an isolated pair of neutral Al and Ru atoms, lowest electronic state found, head-on collision, by centre-of-mass energy by scalar-relativistic MP2 (remark: not checked against measurements) → minimum interatomic separation R_min in a collision at 1 eV 1.656 angstrom, minimum interatomic separation R_min in a collision at 3 eV 1.590 angstrom, minimum interatomic separation R_min in a collision at 10 eV 1.439 angstrom, minimum interatomic separation R_min in a collision at 30 eV 1.238 angstrom, minimum interatomic separation R_min in a collision at 100 eV 0.987 angstrom, minimum interatomic separation R_min in a collision at 1000 eV 0.515 angstrom
an isolated pair of neutral Co and Lu atoms, lowest electronic state found, head-on collision, by centre-of-mass energy by scalar-relativistic ωB97M-V (remark: not checked against measurements) → minimum interatomic separation R_min in a collision at 1000 eV 0.634 angstrom, minimum interatomic separation R_min in a collision at 3000 eV 0.4606 angstrom
an isolated pair of neutral La and Bi atoms, lowest electronic state found, head-on collision, by centre-of-mass energy by scalar-relativistic r2SCAN (remark: not checked against measurements) → minimum interatomic separation R_min in a collision at 300 eV 1.065 angstrom, minimum interatomic separation R_min in a collision at 1000 eV 0.795 angstrom, minimum interatomic separation R_min in a collision at 3000 eV 0.584 angstrom
single gas-phase pair of neutral Cl and Xe atoms, lowest electronic state found, head-on collision, by centre-of-mass energy by scalar-relativistic r2SCAN (remark: not checked against measurements) → minimum interatomic separation R_min in a collision at 1 eV 2.288 angstrom, minimum interatomic separation R_min in a collision at 3 eV 2.067 angstrom, minimum interatomic separation R_min in a collision at 10 eV 1.768 angstrom, minimum interatomic separation R_min in a collision at 30 eV 1.471 angstrom, minimum interatomic separation R_min in a collision at 100 eV 1.155 angstrom, minimum interatomic separation R_min in a collision at 300 eV 0.857 angstrom
single gas-phase pair of neutral K and Bi atoms, lowest electronic state found, head-on collision, by centre-of-mass energy by scalar-relativistic r2SCAN (remark: not checked against measurements; lacks spin-orbit coupling, which matters here) → minimum interatomic separation R_min in a collision at 1 eV 2.415 angstrom, minimum interatomic separation R_min in a collision at 3 eV 2.185 angstrom, minimum interatomic separation R_min in a collision at 10 eV 1.824 angstrom, minimum interatomic separation R_min in a collision at 30 eV 1.514 angstrom, minimum interatomic separation R_min in a collision at 100 eV 1.184 angstrom
single gas-phase pair of neutral Pt and Pb atoms, lowest electronic state found, head-on collision, by centre-of-mass energy by scalar-relativistic MP2 (remark: not checked against measurements) → minimum interatomic separation R_min in a collision at 300 eV 1.058 angstrom
single gas-phase pair of neutral Cl and Rh atoms, lowest electronic state found, head-on collision, by centre-of-mass energy by scalar-relativistic LDA (remark: not checked against measurements) → minimum interatomic separation R_min in a collision at 1000 eV 0.555 angstrom, minimum interatomic separation R_min in a collision at 3000 eV 0.3807 angstrom
single gas-phase pair of neutral K and Ga atoms, lowest electronic state found, head-on collision, by centre-of-mass energy by scalar-relativistic Hartree-Fock (remark: not checked against measurements) → minimum interatomic separation R_min in a collision at 1 eV 2.444 angstrom, minimum interatomic separation R_min in a collision at 3 eV 2.076 angstrom, minimum interatomic separation R_min in a collision at 10 eV 1.660 angstrom, minimum interatomic separation R_min in a collision at 30 eV 1.324 angstrom, minimum interatomic separation R_min in a collision at 100 eV 0.998 angstrom, minimum interatomic separation R_min in a collision at 300 eV 0.732 angstrom
single gas-phase pair of neutral Se and Sr atoms, lowest electronic state found, head-on collision, by centre-of-mass energy by scalar-relativistic MP2 (remark: not checked against measurements; less sure, as one determinant describes the pair poorly) → minimum interatomic separation R_min in a collision at 30 eV 1.445 angstrom
single gas-phase pair of neutral C and La atoms, lowest electronic state found, head-on collision, by centre-of-mass energy by scalar-relativistic r2SCAN (remark: not checked against measurements; r2SCAN's free La atom has a configuration that isn't the lowest in CCSD(T)) → minimum interatomic separation R_min in a collision at 1 eV 1.431 angstrom, minimum interatomic separation R_min in a collision at 3 eV 1.384 angstrom, minimum interatomic separation R_min in a collision at 10 eV 1.274 angstrom, minimum interatomic separation R_min in a collision at 30 eV 1.113 angstrom, minimum interatomic separation R_min in a collision at 100 eV 0.882 angstrom
an isolated pair of neutral V and Ge atoms, lowest electronic state found, head-on collision, by centre-of-mass energy by scalar-relativistic ωB97M-V (remark: not checked against measurements) → minimum interatomic separation R_min in a collision at 1 eV 1.816 angstrom, minimum interatomic separation R_min in a collision at 3 eV 1.696 angstrom, minimum interatomic separation R_min in a collision at 10 eV 1.496 angstrom, minimum interatomic separation R_min in a collision at 30 eV 1.265 angstrom, minimum interatomic separation R_min in a collision at 100 eV 1.002 angstrom, minimum interatomic separation R_min in a collision at 300 eV 0.760 angstrom
single gas-phase pair of neutral Nb and Lu atoms, lowest electronic state found, head-on collision, by centre-of-mass energy by scalar-relativistic LDA (remark: not checked against measurements) → minimum interatomic separation R_min in a collision at 1000 eV 0.695 angstrom, minimum interatomic separation R_min in a collision at 3000 eV 0.515 angstrom
single gas-phase pair of neutral Rh and Ta atoms, lowest electronic state found, head-on collision, by centre-of-mass energy by scalar-relativistic CCSD(T) (remark: not checked against measurements; less sure, as one determinant describes the pair poorly) → minimum interatomic separation R_min in a collision at 1000 eV 0.716 angstrom
single gas-phase pair of neutral Cs and Pt atoms, lowest electronic state found, head-on collision, by centre-of-mass energy by scalar-relativistic PBE0 (remark: not checked against measurements; lacks spin-orbit coupling, which matters here) → minimum interatomic separation R_min in a collision at 1 eV 1.967 angstrom, minimum interatomic separation R_min in a collision at 3 eV 1.887 angstrom, minimum interatomic separation R_min in a collision at 10 eV 1.728 angstrom, minimum interatomic separation R_min in a collision at 30 eV 1.526 angstrom, minimum interatomic separation R_min in a collision at 100 eV 1.269 angstrom
single gas-phase pair of neutral Cl and Br atoms, lowest electronic state found, head-on collision, by centre-of-mass energy by scalar-relativistic Hartree-Fock (remark: not checked against measurements) → minimum interatomic separation R_min in a collision at 1 eV 1.806 angstrom, minimum interatomic separation R_min in a collision at 3 eV 1.697 angstrom, minimum interatomic separation R_min in a collision at 10 eV 1.517 angstrom, minimum interatomic separation R_min in a collision at 30 eV 1.304 angstrom, minimum interatomic separation R_min in a collision at 100 eV 1.036 angstrom, minimum interatomic separation R_min in a collision at 300 eV 0.766 angstrom
single gas-phase pair of neutral P and Hf atoms, lowest electronic state found, head-on collision, by centre-of-mass energy by scalar-relativistic MP2 (remark: not checked against measurements) → minimum interatomic separation R_min in a collision at 1000 eV 0.567 angstrom
single gas-phase pair of neutral Ne and La atoms, lowest electronic state found, head-on collision, by centre-of-mass energy by scalar-relativistic CCSD(T) (remark: not checked against measurements; less sure, as one determinant describes the pair poorly) → minimum interatomic separation R_min in a collision at 30 eV 1.279 angstrom
an isolated pair of neutral Fe and Ba atoms, lowest electronic state found, head-on collision, by centre-of-mass energy by scalar-relativistic MP2 (remark: not checked against measurements; far from CCSD(T), as second order isn't enough) → minimum interatomic separation R_min in a collision at 3 eV 1.549 angstrom, minimum interatomic separation R_min in a collision at 10 eV 1.462 angstrom, minimum interatomic separation R_min in a collision at 30 eV 1.303 angstrom
single gas-phase pair of neutral Co and Os atoms, lowest electronic state found, head-on collision, by centre-of-mass energy by scalar-relativistic LDA (remark: not checked against measurements; lacks spin-orbit coupling, which matters here) → minimum interatomic separation R_min in a collision at 1 eV 1.570 angstrom, minimum interatomic separation R_min in a collision at 3 eV 1.522 angstrom, minimum interatomic separation R_min in a collision at 10 eV 1.409 angstrom, minimum interatomic separation R_min in a collision at 30 eV 1.255 angstrom, minimum interatomic separation R_min in a collision at 100 eV 1.050 angstrom
single gas-phase pair of neutral C and Re atoms, lowest electronic state found, head-on collision, by centre-of-mass energy by scalar-relativistic MP2 (remark: not checked against measurements; lacks spin-orbit coupling, which matters here) → minimum interatomic separation R_min in a collision at 1 eV 1.301 angstrom, minimum interatomic separation R_min in a collision at 3 eV 1.266 angstrom, minimum interatomic separation R_min in a collision at 10 eV 1.178 angstrom, minimum interatomic separation R_min in a collision at 30 eV 1.038 angstrom, minimum interatomic separation R_min in a collision at 100 eV 0.838 angstrom
single gas-phase pair of neutral P and V atoms, lowest electronic state found, head-on collision, by centre-of-mass energy by scalar-relativistic r2SCAN (remark: not checked against measurements; r2SCAN's free V atom has a configuration that isn't the lowest in CCSD(T)) → minimum interatomic separation R_min in a collision at 1 eV 1.617 angstrom, minimum interatomic separation R_min in a collision at 3 eV 1.544 angstrom, minimum interatomic separation R_min in a collision at 10 eV 1.385 angstrom, minimum interatomic separation R_min in a collision at 30 eV 1.163 angstrom, minimum interatomic separation R_min in a collision at 100 eV 0.915 angstrom
single gas-phase pair of neutral S and Bi atoms, lowest electronic state found, head-on collision, by centre-of-mass energy by scalar-relativistic MP2 (remark: not checked against measurements; lacks spin-orbit coupling, which matters here) → minimum interatomic separation R_min in a collision at 1 eV 1.842 angstrom, minimum interatomic separation R_min in a collision at 3 eV 1.774 angstrom, minimum interatomic separation R_min in a collision at 10 eV 1.623 angstrom, minimum interatomic separation R_min in a collision at 30 eV 1.412 angstrom, minimum interatomic separation R_min in a collision at 100 eV 1.123 angstrom
single gas-phase pair of neutral Ni and Te atoms, lowest electronic state found, head-on collision, by centre-of-mass energy by scalar-relativistic CCSD(T) (remark: not checked against measurements) → minimum interatomic separation R_min in a collision at 10 eV 1.551 angstrom, minimum interatomic separation R_min in a collision at 30 eV 1.347 angstrom, minimum interatomic separation R_min in a collision at 100 eV 1.093 angstrom
an isolated pair of neutral Sr and Ru atoms, lowest electronic state found, head-on collision, by centre-of-mass energy by scalar-relativistic ωB97M-V (remark: not checked against measurements) → minimum interatomic separation R_min in a collision at 1000 eV 0.660 angstrom, minimum interatomic separation R_min in a collision at 3000 eV 0.4697 angstrom